## HgSn13Se26 (P-1)
r2SCAN+rVV10 results
volume per atom: 26.8 Å³/atom

## Mn18Sc3Sn19 (#191)
r²SCAN results
volume per atom: 19.8 Å³/atom

## Au2N2TaTi2 (#166)
r²SCAN results
volume per atom: 13.3 Å³/atom

## dysprosium orthoaluminate (#62)
SCAN results
volume per atom: 10.1 Å³/atom